First-principles data

When orthorhombic B$_{4}$PtTa$_{5}$ (#59) is calculated with DFT-PBE, the formation energy from the elements is -0.76 eV per atom.
We ran r2SCANh on monoclinic Cd$_{2}$MgO$_{6}$W (#12) and found that its net spin moment is 0.00 Bohr magnetons per atom.
When beta-Cl$_{2}$Mg is calculated with a fit to the RPA's screening (on r2SCAN's bands), the screening parameter is 1.31 Å⁻¹.
When triclinic Ce$_{2}$O$_{13}$U$_{5}$ (#1) is calculated with r2SCAN+U, the formation energy from the elements is -3.72 eV per atom.
We ran r2SCAN+U on rhombohedral OU (#166) and found that its bulk elastic modulus is 130 GPa.
We ran DFT-HSE06 on phenakite-type BeF$_{4}$Li$_{2}$ and found that its formation energy from the elements is -3.25 eV per atom. In the lab, it shows a formation enthalpy of -2274 kJ/mol (298 K).
When orthorhombic F$_{10}$Yb$_{3}$Zr (#63) is calculated with PBE0, the formation energy from the elements is -3.92 eV per atom.
When tetragonal Au$_{2}$Cl$_{6}$FrK (#119) is calculated with HSEsol, the V/N is 29.5 Å³/atom.
When orthorhombic CuF$_{6}$RbZn (#74) is calculated with DFT-r2SCAN, the formation energy from the elements is -2.35 eV per atom.
When B2 IrYb is calculated with DFT-PBE, the maximum local moment m$_{max}$ is 0.42 Bohr magnetons, the net magnetization is 0.15 T, the absolute value of the spin polarization at E$_{F}$ is 75 % and the FM stabilisation energy against the most favourable competing order is 14 meV per magnetic atom.
When monoclinic Cu$_{3}$HgS$_{3}$ (#6) is calculated with DFT-r2SCAN, the formation energy from the elements is -0.22 eV per atom.
When V-phase AlSc$_{2}$Si$_{2}$ is calculated with DFT-PBE, the V/N is 17.4 Å³/atom.
When orthorhombic Au$_{2}$GeHgTe$_{4}$ (#23) is calculated with r2SCAN+rVV10, the crystallographic density D$_{x}$ is 8.22 g/cm3 and the E$_{coh}$ is 2.86 eV per atom.
When orthorhombic CuK$_{2}$Sb (#63) is calculated with DFT-HSE06, the calculated smallest direct gap is 1.97 eV, the crystallographic density D$_{x}$ is 3.30 g/cm3 and the decomposition energy (negative if stable) is -34 meV/atom.
When orthorhombic Gd$_{2}$MoO$_{6}$ (#68) is calculated with r2SCAN+rVV10, the net spin moment is 0.00 Bohr magnetons per atom.
We ran r2SCAN+U on monoclinic F$_{7}$Li$_{7}$O$_{4}$V$_{2}$ (#5) (remark: the magnetic order is undecided) and found that its maximum local moment m$_{max}$ is 0.77 Bohr magnetons, its net magnetization is 0.12 T and its FM stabilisation energy against the most favourable competing order is 0.0 meV per magnetic atom.